- GaPd5Sb in P4/mmm, No. 123: DFT (r2SCAN) average partial charge on palladium by Bader partitioning -0.25 e, average partial charge on gallium by Bader partitioning 0.69 e, average partial charge on antimony by Bader partitioning 0.58 e
- Mo6NbV in Amm2, No. 38: DFT (r2SCAN) bulk modulus B 252 GPa
- K3PaS8Tb3 in R-3m, No. 166: r²SCAN+rVV10 mh (∥ ab) 44 m_0
- Ba3InP3 in Cmce, No. 64: r²SCAN+rVV10 calculated logarithmic volume derivative of the minimum direct bandgap 1.00 eV, B 44.0 GPa
- CPRu2Sm in Cmcm, No. 63: DFT (r2SCAN) orbital-resolved DOS at EF for Sm 5d (eV⁻¹ per Sm atom) 0.25, orbital-resolved DOS at EF for Ru 4d (eV⁻¹ per Ru atom) 0.48, orbital-resolved DOS at EF for C 2p (eV⁻¹ per C atom) 0.11, orbital-resolved DOS at EF for P 3p (eV⁻¹ per P atom) 0.090
- Ba2IrZnN in P4/mmm: r²SCAN+rVV10 (remark: metallic, and in good metals electrons carry most of the heat) Pugh's ratio B/G 2.07, longitudinal speed of sound 3.88 km/s, transverse sound velocity 2.11 km/s, average acoustic velocity 2.35 km/s, Debye temperature TD 240 K, minimum lattice thermal conductivity κ_min 0.53 W m⁻¹ K⁻¹
- BaSSe2Ti in P4/mmm, No. 123: r²SCAN+rVV10 volume 24.4 A^3/atom
- Cl6InTlU in P-31c, No. 163: r²SCAN+U VB effective density of states at room temperature 2.3e+19 per cm³, valence-band separation Ev1 − Ev2 within the VBM spin channel 0.00 eV, separation of the valence-band edges of the two spin channels 0.52 eV
- Ag4SiSe4 in Cm: DFT (r2SCAN) C44 14.6 GPa, C55 15.6 GPa, C66 12.1 GPa, C15 2.6 GPa, C25 5.5 GPa, C35 0.5 GPa
- As4Rb5TaTl2 in Pnma, No. 62: hybrid DFT (HSE06) calculated bandgap 2.09 eV
- Cl2I2Rb2Sr in I4/mmm, No. 139: r²SCAN+rVV10 absolute value of the nuclear quadrupole coupling constant of strontium 24.8 MHz, highest pure quadrupole resonance frequency of strontium 4.13 MHz, I-site Vzz 2.72 ×10²¹ V/m², EFG asymmetry parameter η at the I site 0.00, absolute value of the nuclear quadrupole coupling constant of iodine 45.2 MHz, highest pure quadrupole resonance frequency of iodine 13.6 MHz
- Ca2Pt3Zn in R-3m: DFT (r2SCAN) volume 18.4 A^3/atom
- Ni2PdTi2 in P4/mbm, No. 127: DFT (r2SCAN) mean interband ε″ (800–2500 nm) 50
- NiO12Ra2Te3 in R-3m, No. 166: r²SCAN+U DOS effective mass md* of the conduction band 0.38 m_0, conduction band effective density of states Nc at room temperature 5.9e+18 per cm³, ΔE to next CB (same spin) 1.14 eV, valence-band hole effective mass 3.8 m_0, mdh* 3.7 m_0, VB effective density of states at room temperature 1.8e+20 per cm³
- SrCaPd4 in F-43m: DFT (r2SCAN) reflectance (λ = 450 nm) 45 %, reflectance (λ = 550 nm) 59 %, reflectance (λ = 633 nm) 61 %, reflectance (λ = 650 nm) 60 %
- AlAu2Sc2 in P4/mbm, No. 127: DFT (r2SCAN) C_abs/V of a small sphere in water (400–700 nm) 20 μm²/μm³, C_abs/V of a small sphere in water (700–1350 nm) 4.3 μm²/μm³